## Al3Sc [Pm-3m], B trapped at a vacancy of Sc, B next to 4 Al and 1 Sc
PBEsol on rescaled r2SCAN geometries results
remark: not checked against measurements; a site further from the vacancy may bind it more
Eb of interstitial B to the vacancy (no ZPE, Eb > 0 for attraction): 0.02 eV
trapping energy of interstitial boron at the vacancy (positive if trapping is favourable, including r2SCAN zero-point energy): 0.05 eV

## Ni3Si [Pm-3m, No. 221], one B atom captured by the Si monovacancy, B next to 12 Ni
RPBE on rescaled r2SCAN geometries results
remark: not checked against measurements
Eb of interstitial B to the vacancy (no ZPE, Eb > 0 for attraction): 1.78 eV
trapping energy of interstitial boron at the vacancy (positive if trapping is favourable, including r2SCAN zero-point energy): 1.89 eV

## RuSi [Pm-3m, No. 221], one B atom captured by the Ru monovacancy, B next to 2 Si and 4 Ru, host Si displaced off the lattice sites
DFT (r2SCAN) results
remark: not checked against measurements
Eb of interstitial B to the vacancy (no ZPE, Eb > 0 for attraction): 0.69 eV
vacancy trapping energy of interstitial boron with zero-point correction (positive when trapping is favorable): 0.70 eV

## Co [P63/mmc], B trapped at a vacancy, ferromagnetic, B next to 12 Co
r2SCAN on rescaled RPBE geometries results
remark: not checked against measurements; this functional tends to overestimate metals' moments
Eb of interstitial B to the vacancy (no ZPE, Eb > 0 for attraction): 1.78 eV
Eb(B–vacancy) for interstitial B (positive = attractive, incl. RPBE ZPE): 1.88 eV

## NiAl [Pm-3m, No. 221], one B atom captured by the Ni monovacancy, B next to 8 Al and 6 Ni
RPBE on rescaled r2SCAN geometries results
remark: not checked against measurements
Eb of interstitial B to the vacancy (no ZPE, Eb > 0 for attraction): 1.02 eV
trapping energy of interstitial boron at the vacancy (positive if trapping is favourable, including r2SCAN zero-point energy): 1.10 eV

## Ti2AlC [P63/mmc], B trapped at a vacancy of Ti, B next to 3 C
r2SCAN+rVV10 on rescaled r2SCAN geometries results
remark: not checked against measurements; the lone vacancy reconstructs, with one Al atom moved from its own site to a site of Ti
Eb of interstitial B to the vacancy (no ZPE, Eb > 0 for attraction): 0.80 eV
trapping energy of interstitial boron at the vacancy (positive if trapping is favourable, including r2SCAN zero-point energy): 0.76 eV

## OsAl [Pm-3m, No. 221], one B atom captured by the Os monovacancy, B next to 7 Os and 1 Al, one Al atom moved from its own site to a site of Os
PBEsol on rescaled r2SCAN geometries results
remark: not checked against measurements
Eb of interstitial B to the vacancy (no ZPE, Eb > 0 for attraction): 0.80 eV
trapping energy of interstitial boron at the vacancy (positive if trapping is favourable, including r2SCAN zero-point energy): 0.88 eV

## TiSi2 [Fddd, No. 70], one B atom captured by the Si monovacancy, B next to 3 Si and 3 Ti
PBEsol on rescaled r2SCAN geometries results
remark: not checked against measurements
Eb of interstitial B to the vacancy (no ZPE, Eb > 0 for attraction): 1.35 eV
trapping energy of interstitial boron at the vacancy (positive if trapping is favourable, including r2SCAN zero-point energy): 1.37 eV